DFT results

- ZrHfO<sub>4</sub> in Pc, Al<sub>Hf</sub>–Ta<sub>Hf</sub> pair, polar orthorhombic phase, Hf and Zr in alternate (001) planes, charge -1, spin 1/2, about C1 symmetry, nucleus: Zr with 7 O at 2.02 to 2.31 Å, 3.43 Å from the atom with the most spin: PBEsol on HSE06 geometries (remark: not checked against measurements) ⁹¹Zr quadrupole coupling constant C<sub>Q</sub> -27.8 MHz
- monoclinic ZrO<sub>2</sub> in P2<sub>1</sub>/c, Cl<sub>O</sub>–N<sub>O</sub> pair, charge -1, spin 1/2, on the O site with 4 Zr at a mean 2.21 Å and the O site with 3 Zr at a mean 2.09 Å, about C1 symmetry, nucleus: Zr with 7 O at 2.04 to 2.31 Å, 3.27 Å from the atom with the most spin: r2SCAN on HSE06 geometries (remark: not checked against measurements) ⁹¹Zr quadrupole coupling constant C<sub>Q</sub> -20.1 MHz